DFT results

Pd₂Te₃ [R3̄] by MS-PBEl → volume 23.8 Å³/atom
Mg₂ZrMnN₄ [P2/m] by AM05 (remark: doubtful: it includes the strain energy of another functional's geometry) → formation energy -1.10 eV/atom
NaAg₂TlSe₂ [P3̄m1] by TPSSh → volume 24.4 Å³/atom
In₃Se [Imm2] by HSE06 → density of states within about 0.2 eV of the Fermi energy 0.266 states/eV per atom, mean Fermi speed 9.847 10⁵ m/s
In₆WO₁₂ [R3̄], +1.5% (112̄0) biaxial strain, out-of-plane dimension fixed by r2SCAN → mean in-plane stress (negative in compression) 5.579 GPa
HfTiRhCu₃ [P4mm] by PBEsol → reflectivity at 589 nm 52.09 %, real refractive index (589 nm) 3.918, optical constant k at λ = 589 nm 2.919, real refractive index (193 nm) 1.252, optical constant k at λ = 193 nm 2.362
WAu₅ [P6̄2m] by PET-OMat-S (machine-learned potential) → formation energy 0.27 eV/atom
Rh₂AgGe [Fm3̄m] by SevenNet-0 (machine-learned potential) → formation energy -0.14 eV/atom